## HfSiC₂ (112̄0) surface (R3m, #160), d_slab = 4.9 Å
PET-MAD-S 1.6 (machine-learned potential) results
E_surf: 1.86 J m-2

## zinc-blende gallium antimonide, neutral vacancy on the Ga sublattice, 32-atom supercell
PW91 results
remark: doubtful
M_tot per cell: 0.001 μ_B
highest spin magnetic moment among all atomic sites: 0.000 μ_B

## In₃P₂As (P3m1, #156)
GLLB-SC results
calculated band gap Eg: 0.55 eV

## ZrSn₂Se₆ (C2/m, #12), isolated sheet, 1-layer
rev-vdW-DF2 results
electron affinity (EA): 5.81 eV

## rock-salt ZrN (Fm-3m)
vdW-DF-cx results
electronic density of states near the Fermi level (within about 0.4 eV): 0.308 states/eV per atom

## Al8Se7S (P3m1)
rSCAN results
calculated largest gap near EF: 1.480 eV
calculated HOMO-LUMO gap: 1.480 eV

## Pb₂Mg₃As₂O₂ (I4/mmm, #139), neutral vacancy on the Mg sublattice (4-fold site), 36-site supercell, all Δμ = 0 relative to the elemental phases
r²SCAN+rVV10 results
remark: doubtful: it includes the strain energy of another functional's geometry
formation energy: 5.70 eV

## Ge2Sb2Te5 (Cm)
PET-OMAD-S (machine-learned potential) results
E_form: -0.07 eV/atom
measured: Ge2Sb2Te5 (layered tetradymite-like, P-3m1): formation enthalpy -96.16 kJ/mol (298 K, silver-saturated, extrapolated from 455-505 K, EMF of galvanic cells)

## ordered MoTe₀.₅S₁.₅ (Cm, #8)
PBE+D3(BJ) results
mean interlayer d-spacing: 6.335 Å

## Ti₄FeCo₃ (Im3̄m, #229)
r²SCAN results
remark: doubtful: it includes the strain energy of another functional's geometry
mixing energy relative to TiFe and TiCo in the Pm3̄m structure: -5.767 meV per atom

## LiCuO (I4/mmm), (110) surface, 18.1 Å film
PBE results
electron affinity (EA): 2.36 eV

## ordered Zn₀.₇₅Cd₀.₂₅Cl₂ (R3̄m, #166)
rev-vdW-DF2 results
lowest optical-branch frequency at the BZ center (negative for an imaginary mode): 47.98 cm⁻¹